{"compound": "Be3P2", "space_group": "P-3m1, No. 164", "method": "r2SCAN", "energy of formation [eV/atom]": -0.26}
{"compound": "KTlBiF6", "space_group": "P3", "method": "G0W0 from HSE06", "least direct gap by G0W0 from HSE06 [eV]": 5.82, "excess of the least direct gap over the band gap by G0W0 from HSE06 [eV]": 0.39}
{"compound": "Mg4Si2O7(OH)2", "space_group": "Imm2", "method": "r2SCAN+rVV10", "energy of formation [eV/atom]": -2.68}
{"compound": "Li3NbO4", "space_group": "C2/m, No. 12", "method": "r2SCAN", "energy of formation [eV/atom]": -2.62}
{"compound": "Sc2Te3", "space_group": "Pnma, No. 62", "method": "r2SCAN+rVV10", "energy of formation [eV/atom]": -1.35}
{"compound": "ScRhB", "space_group": "P2/m, No. 10", "method": "r2SCAN", "remark": "the magnetic order is undecided", "largest atomic moment [μB]": 0.10, "magnetisation [T]": 0.00, "size of the spin polarisation at Fermi level [%]": 0.00, "lead of parallel spins over the best other order [meV per magnetic atom]": 3}
{"compound": "Sc4As2S3", "space_group": "Immm, No. 71", "method": "r2SCAN+rVV10", "density [g/cm³]": 3.76, "energy above competing phases [meV/atom]": 43, "cohesive energy [eV/atom]": 5.48, "states at Fermi level [per eV per atom]": 0.02}
{"compound": "CsAgMoS4", "space_group": "P4/n, No. 85", "method": "r2SCAN+rVV10", "energy of formation [eV/atom]": -0.79}